First-principles data

When monoclinic CsAuSiS3 [C2/m] is calculated with r²SCAN+rVV10, the formation energy is -0.93 eV/atom.
We ran r2SCAN on orthorhombic Ru4GaAl4Ge [Pmm2] and found that its formation energy is -0.64 eV/atom.
When orthorhombic FeSiAsP [Pnma] is calculated with r2SCAN, the formation energy is -0.15 eV/atom.
We ran optB88-vdW on BaMgBiI [P-3m1] and found that its formation energy is -1.12 eV/atom.